| Crystal | Case | Theory | Remark | Short lattice constant of the pseudocubic cell [angstrom] | Intermediate pseudocubic lattice constant [angstrom] | Longest edge of the pseudocubic cell [angstrom] |
|---|---|---|---|---|---|---|
| monoclinic (P21/c) Hf0.5Zr0.5O2 with Cr on 6.25% of the cation sites and compensating vacancies on 1.56% of the O sites | stress-free, one quasi-random Hf15Zr15Cr2O63 cell | DFT (LDA) | not checked against measurements | 5.062 | 5.127 | 5.238 |
| monoclinic ZrO₂, space group P21/c, with La on 6.25% and V on 6.25% of cation sites | stress-free, one quasi-random Zr28La2V2O64 cell | r²SCAN+rVV10 | not checked against measurements | 5.158 | 5.189 | 5.406 |
| ZrO₂ in the monoclinic P21/c structure with 4.69% O-site vacancies, uncompensated | stress-free, Zr32O61 cell | DFT (r2SCAN) | not checked against measurements | 5.148 | 5.227 | 5.311 |
| monoclinic (P21/c) Hf0.5Zr0.5O2 with Al on 6.25% of the cation sites and compensating vacancies on 1.56% of the O sites | clamped to the polar phase's (111) plane at -1% biaxial strain, in its own lowest orientation, one quasi-random Hf15Zr15Al2O63 cell | DFT (r2SCAN) | not checked against measurements; the monoclinic phase is strongly distorted | 5.059 | 5.144 | 5.361 |
| tetragonal (P42/nmc) Hf0.5Zr0.5O2 with Zn on 9.38% of the cation sites and compensating vacancies on 4.69% of the O sites | stress-free, one quasi-random Zr15Hf14Zn3O61 cell | DFT (LDA) | not checked against measurements; the tetragonal cell is distorted, and is tetragonal only on average | 5.012 | 5.061 | 5.071 |
| monoclinic (P21/c) HfO2 with Gd on 6.25% of the cation sites and compensating vacancies on 1.56% of the O sites | clamped to the polar phase's (001) plane at -3% biaxial strain, in its own lowest orientation, one quasi-random Hf30Gd2O63 cell | r²SCAN+rVV10 | not checked against measurements | 4.885 | 5.093 | 5.420 |
| antipolar orthorhombic Pbca HfO₂ with cation fractions of 3.12% aluminum and 3.12% tantalum | stress-free, one quasi-random Hf30AlTaO64 cell | r²SCAN+rVV10 | not checked against measurements | 4.979 | 5.035 | 5.201 |
| antipolar orthorhombic (Pbca) HfO2 with Y on 6.25% of the cation sites and Nb on 6.25% of the cation sites | stress-free, one quasi-random Hf28Y2Nb2O64 cell | DFT (PBEsol) | not checked against measurements | 5.002 | 5.057 | 5.223 |
| t-ZrO₂ (space group P42/nmc) co-doped with 12.5% La and 6.25% Si on cation sites plus 3.12% compensating V_O per O site | stress-free, one quasi-random Zr26La4Si2O62 cell | DFT (LDA) | not checked against measurements; the tetragonal cell is distorted, and is tetragonal only on average | 5.100 | 5.139 | 5.148 |
| dual cation-doped m-Hf₀.₅Zr₀.₅O₂ (P21/c) with Gd on 6.25% and Ce on 3.12% of cation sites and charge-compensating vacancies on 1.56% of O sites | stress-free, one quasi-random Zr15Hf14Gd2CeO63 cell | hybrid DFT (HSE06) | not checked against measurements | 5.189 | 5.206 | 5.355 |
| vacancy-compensated antipolar Pbca-ZrO₂ (6.25 cation% Gd, 3.12 cation% Ti, 1.56% of O sites vacant) | stress-free, one quasi-random Zr29Gd2TiO63 cell | r²SCAN+rVV10 | not checked against measurements | 5.063 | 5.089 | 5.272 |
| Ni:HfO₂ in the antipolar Pbca phase, 6.25 cation% Ni, with compensating V_O on 3.12% of O sites | stress-free, one quasi-random Hf30Ni2O62 cell | DFT (PBEsol) | not checked against measurements | 4.981 | 5.061 | 5.198 |